| formula | system | theory | Br–Si–H angle [degrees] | angle Cl-Si-Cl [degrees] | narrowest Cl–Si–H angle [degrees] | maximum Cl-Si-H angle [degrees] |
|---|---|---|---|---|---|---|
| gaseous SiHCl2Br⁻ | doublet, anion of: bromodichlorosilane | ωB97X-D3(BJ) | 93 | 99 | 96 | 103 |